Simulation summary

rev-vdW-DF2 run on atomic O adsorbed on Si-terminated PtSi(011) (axes b < a < c) precovered with 15.8 Si per nm², 1.58 nm² cell (remark: the search may have missed a lower arrangement of the layer) finished: shortest O–Si bond length between adsorbate and surface = 1.66 Å